When rocksalt CaO with 2 Ca replaced by Ba in a supercell of 16 formula units (one quasi-random cell, stress-free, space group Fmmm) is calculated with r²SCAN+rVV10 (remark: not checked against measurements), the Ca-site ECoN is 5.9, the greatest distance of any Ca atom from its ideal site is 0.09 angstrom and the greatest distance of any O atom from its ideal site is 0.24 angstrom.
We ran HSE06 (relaxed in HSE06) + transition-state theory with r²SCAN prefactors on an O vacancy holding one H in amorphous Ga-Sn-Zn oxide (Ga:Sn:Zn = 1:2:4) (mean over sites) (remark: a learned potential made the glass; not checked against measurements) and found that its log10 rate constant (s⁻¹) at 100 °C for transfer of H from metal to oxygen forming OH, lowest-barrier path, charge state +1 is -4.4, its log10 rate constant (s⁻¹) at 250 °C for transfer of H from metal to oxygen forming OH, lowest-barrier path, charge state +1 is 0.6 and its log10 rate constant (s⁻¹) at 400 °C for transfer of H from metal to oxygen forming OH, lowest-barrier path, charge state +1 is 3.5.
We ran rev-vdW-DF2 on the reaction SiH2Cl2* → SiHCl2* + H* on Si-terminated tetragonal WSi2(112) precovered with 6.4 Br per nm² (1.24 nm² cell) (remark: this method missed its lab check on clean surfaces' barriers; the layer has a lower arrangement that the search missed; the barrier may be too high, as the path starts above the reactants' lowest state; the surface itself rearranges; the layer rearranges into a higher form than its reference, and a lower one may exist) and found that its transition-state level on the energy profile, with the gas-phase reactant as zero is 1.34 eV.
We ran transition-state theory on RPBE with PBEsol's prefactor on a single Al adatom at an A-type step on Al(111) with 50% Ti in the edge row, at every other site (remark: the same calculation in r2SCAN+rVV10 missed its lab check on barriers; probably depends on the cell's size; the slab's magnetism may be an artefact; the added element's arrangement is assumed) and found that its on-terrace surface-diffusion hopping rate per path at 25 °C is 7.9e+07 s⁻¹, its on-terrace surface-diffusion hopping rate per path at 100 °C is 7.8e+08 s⁻¹, its on-terrace surface-diffusion hopping rate per path at 250 °C is 1.1e+10 s⁻¹ and its on-terrace surface-diffusion hopping rate per path at 400 °C is 4.6e+10 s⁻¹.
When MoOF4* + H* → MoOF3* + HF* on Mo(110) (10.7 H/nm² precoverage) (A = 1.12 nm²) is calculated with harmonic transition-state theory on rev-vdW-DF2 (remark: this method missed its lab check on clean surfaces' barriers; the barrier may be too high, as the path starts above the reactants' lowest state; the barrier may be too low, as DFT didn't follow the whole path; may be too fast, as any rise to the separated fragments isn't counted), the common logarithm of the rate constant of the forward reaction in s⁻¹ per site, at 200 °C and unit coverages is -3.9, the common logarithm of the rate constant of the forward reaction in s⁻¹ per site, at 300 °C and unit coverages is -0.9 and the common logarithm of the rate constant of the forward reaction in s⁻¹ per site, at 400 °C and unit coverages is 1.3.
When the Sn_{As} defect in luzonite Ga3AlAs4 (ordered phase of the alloy) is calculated with DD-RSH-CAM, the distance between Sn and its nearest neighbor Ga in the +1 charge state is 2.60 angstrom, the Sn displacement from the ideal lattice site, charge state +1 is 0.06 angstrom, the distance between Sn and its nearest neighbor Ga in the 0 charge state is 2.57 angstrom, the Sn displacement from the ideal lattice site, charge state 0 is 0.08 angstrom, the distance between Sn and its nearest neighbor Ga in the -1 charge state is 2.55 angstrom and the Sn displacement from the ideal lattice site, charge state -1 is 0.02 angstrom.
We ran HSE06 on r²SCAN geometries on an O atom (bonded to 1 In and 2 Ga; 2.52 Å from the defect) at an O vacancy holding two H (charge +2; as one H on metal and a hydroxyl; the missing O was bonded to 1 In and 2 Ga; nearest metals Ga at 2.0 Å, Ga at 2.1 Å, In at 2.4 Å, In at 3.0 Å and Ga at 3.7 Å) in amorphous In-Ga oxide (In:Ga = 2:1) (remark: such values missed their lab check; a learned potential made the glass) and found that its ¹⁷O quadrupolar coupling constant C_Q is 5.32 MHz.
We ran ωB97M-V/C-PCM//B3LYP-D4 on aqueous-phase scission of the silicon–oxygen bond in SiF3-OSiH3 (a molecular model for SiO2) by the F⁻ ion (1 explicit waters beyond the reactants, c(etchant) = 1 mol/L, associative) (remark: this method missed its lab check; with so few waters the separated reactants lie too high, so the etchant seems too reactive) and found that its Gibbs free energy change at 25 °C on going from the separated reactants to transition state 4 (breaking of the Si-O bond) is -34.6 kJ/mol and its free energy of the product complex with respect to the isolated reactants at 25 °C is -67.3 kJ/mol.
When vacant O site near the boundary between non-crystalline HfO2 and non-crystalline In2O3 (a-In2O3 side, 0.6 Å from interface 1, local coordination 1 Hf + 2 In) is calculated with r²SCAN (remark: one site in one model; one charge is only metastable; the glass itself may hold the carrier; the same calculation in HSE06 missed its lab check), the defect level (+1/0) above E_V of a-In2O3 is 1.18 eV.
We ran r²SCAN on Cu on a Si site at the Si-terminated CoSi2(111)/N-terminated wurtzite AlN(000-1) coincidence interface (minimum-energy site, areal solute density 1/1.10 nm⁻², commensurate 9:13 surface cells, θ = 13.9°, ε(AlN) = 0.7%, 0.7%) (remark: an idealized interface, with no sites tried inside the AlN) and found that its Voronoi cell volume of the Cu solute is 13.2 Å^3.
When (111) cleavage of lead monotelluride in Fm-3m (cleaved with a step, in-plane cell dimensions 4.62 × 8.00 Å) is calculated with r²SCAN+rVV10 on r²SCAN geometries (remark: not checked against measurements; may depend on the slab's thickness), the relaxed work of separation W_sep for the lowest-energy structure found with r2SCAN (both surfaces combined) is 0.936 J m-2.
We ran PBEsol (partly with r²SCAN force constants) + T-matrix on P on O's site in β-Ga2O3 in C2/m (threefold (two tetrahedral Ga neighbors) O site, charge +1, P relaxed off the site) (remark: not checked against measurements; the defect's scattering is probably a little low; a charged defect's resonance can depend on the cell's size) and found that its ν_res, lowest resonant scattering frequency of phonons, sharp or broad, from phase shifts is 2.5 THz.
When Y_{Hf}-Nb_{Hf} in baddeleyite-type hafnium(IV) oxide (charge +1, spin 1/2, about C1 symmetry, nucleus: O with 3 Hf at 2.06 to 2.17 Å, 2.62 Å from the atom with the most spin) is calculated with DD-PBE0 on HSE06 geometries, the ¹⁷O isotropic hyperfine coupling constant is -15.1 MHz, the ¹⁷O dipolar hyperfine coupling T (A∥ = a_iso + 2T) is -16.3 MHz, the C_Q(¹⁷O) is -1.45 MHz and the Voronoi spin population of the atom is 0.096 electrons.
We ran PBEsol ΔSCF on HSE06+D3(BJ) geometries on a Hf atom (bonded to 5 O at 1.95 to 2.24 Å and 1 F at 2.18 Å; bonded to the added F; 2.3 Å into the amorphous HfO2 from the interface) at an O vacancy with added F (charge +1; 1.0 Å into the amorphous HfO2 from the interface) in a stack of a-HfO2/ML-MoS2 (remark: atoms' shifts narrowly missed their lab check; one small model of the interface; the frozen core made Hf's shifts 21% too large in test molecules) and found that its ΔE_B(Hf 4f) referenced to the average line position inside the a-HfO2 layer without the defect is -0.18 eV, its hafnium 4f chemical shift excluding final-state screening, referred to the average photoemission line inside the amorphous HfO2 film without the defect is -0.24 eV and its total minus initial-state Hf 4f BE shift, both measured from the mean line inside the amorphous HfO2 with the defect absent is 0.06 eV.
When a Si atom (in Cl5Si2; bonded to 3 Cl and Si) of the adsorbed product of the step O-H* + Si2Cl6 → O-Si(SiCl3)Cl2* + HCl (SiCl3 = trichlorosilyl) on OH/H-terminated GaAs(110) (one OH on each top-layer Ga, one H on each top-layer As) (0.74 nm⁻² coverage) is calculated with r²SCAN ΔSCF on r²SCAN+rVV10 geometries (remark: its lab check passed, but had no case like this; the surface is metastable, as it has a lower form; the product may have lower forms), the E_B(Si 2p3/2) (adsorbate-free surface E_vac = 0, calibrated to one experimental line) is 107.93 eV.
When As substituting for Si at the coincidence interface of B20 CoSi(001) with two sheets of graphene (solute density one per 0.77 nm², 4:15 coincidence cell, 15° rotation, graphene strained by 0.8% and -3%) is calculated with rev-vdW-DF2 (remark: the same calculation in r2SCAN missed its lab check; an idealized interface, with no sites tried inside the graphene; the interface was relaxed in a higher electronic state), the Rice-Wang change in work of separation per solute atom, solute on the CoSi fracture surface (negative if embrittling) is -0.11 eV.
We ran PBEsol on HSE06 geometries on the Ni_{B} defect in boron nitride in F-43m (charge -1, spin 1, about Cs symmetry, nucleus: B with 4 N at 1.49 to 1.59 Å, 2.56 Å from the atom with the most spin) and found that its isotropic hyperfine parameter a for ¹¹B is 3.44 MHz, its axial part b of the boron-11 hyperfine tensor (where A∥ = a + 2b) is 1.15 MHz, its C_Q(¹¹B) is -0.62 MHz and its Voronoi spin population of the atom is 0.007 electrons.
When an ordered monolayer of the carboxylic acid C12H24O3 (R-COOH → RCOO* + ½ H2, R = 11-hydroxyundecyl) on unfunctionalized TiN(100) (packing density 3.74 molecules/nm², 1 per supercell) is calculated with rev-vdW-DF2 (remark: this kind of calculation missed its lab check), the ML thickness (top atom of uncoated substrate to top atom of film, leaving out H) is 12.3 angstrom.
When an In atom (with a share of the trapped electrons; neighbours O at 2.10, 2.20 and 2.21 Å; nearest metal Ga at 2.74 Å; 2.1 Å from the defect) at an O vacancy holding one H (charge -1; as H on metal; the missing O was bonded to 2 In and 2 Ga; nearest metals Ga at 1.6 Å, In at 2.1 Å, Ga at 2.2 Å, In at 2.8 Å and Zn at 3.4 Å) in amorphous oxide with a metal composition of In:Ga:Zn = 3:2:1 is calculated with r²SCAN (remark: such values missed their lab check, which had only other elements; a learned potential made the glass; it may ionize in a larger cell; metals trap two of the electrons, and in HSE06 such forms are almost never as stable as charge +1), the ¹¹⁵In NQCC (C_Q) is -283 MHz and the quadrupole asymmetry parameter η is 0.10.
When an N dangling bond (backed by two Si and one Ga) near the interface of Si3N4 on the polar faces of GaN (1.3 Å inside the a-Si3N4 layer, measured from interface 1 with the Ga-face (0001) of GaN) is calculated with r²SCAN (remark: one site in one model; shallow levels aren't counted; the carrier is trapped on other atoms nearby), the stable charge state q at E_F = E_V (GaN) is 1 e and the equilibrium charge state with E_F at the conduction band edge of GaN is -1 e.
We ran LDA on AlN with 16.7% cation-site Fe doping in the layered-hexagonal (h-BN-type) phase, layers held planar (stress-free, Al40Fe8N48 SQS supercell, one configuration) (remark: the same calculation in HSE06 missed its lab check; an electronic state is unsure) and found that its theoretical band-gap energy (counting any defect levels) is 0.00 eV.
We ran ωB97M-V with measured sublimation enthalpies on the reaction 7/5 WO2Cl2(g) + 4/5 SiH(CH3)3(g) → W(s) + 2/5 WOCl3(g) + 4/5 SiCl2(g) + 12/5 CO(g) + 4 H2(g) (remark: this method missed its lab check) and found that its 298 K reaction enthalpy is 4.71 eV.
We ran r²SCAN-D4/SMD//B3LYP-D4 on Sn–O bond cleavage in Sn(OH)3-OSn(OH)3 (a cluster model of SnO2) by HF2⁻ in aqueous solution (microsolvated by 6 extra waters, 1 mol/L etchant, metal binds the entering ligand first) (remark: this method missed its lab check; includes the metal's uptake of water; the metal may hold too few waters; forms with a further bridge, which can be much lower, were left out) and found that its complexation free energy at 25 °C (reactant complex minus separated reactants) is -137.7 kJ/mol, its first transition-state free energy with respect to infinitely separated reactants (tin–fluorine bond formation and hydrogen transfer, 25 °C) is -84.8 kJ/mol, its Gibbs free energy of the first intermediate (bond intact, new non-water ligand on the metal) relative to the separated reactants at 25 °C is -148.4 kJ/mol, its G_rel(TS2) at 25 °C (Sn–F bond making, isolated reactants = 0) is -106.8 kJ/mol, its ΔG of the second intermediate vs. separated reactants (bond intact, new ligand other than H2O on the metal, 25 °C) is -175.0 kJ/mol and its G(TS3, H transfer) − G(isolated reactants) at 25 °C is -127.0 kJ/mol.
When the Pd_{i} defect in hafnium zirconate in Cmmm is calculated with r²SCAN with HSE06 band edges (remark: a lower state may be missing; less sure for a partly filled d or f shell; an unsure finite-size correction; the host's gap may be too narrow), the (+4/+3) thermodynamic transition level above the valence band edge is 1.38 eV and the (+4/+3) thermodynamic transition level below the conduction band edge is 3.91 eV.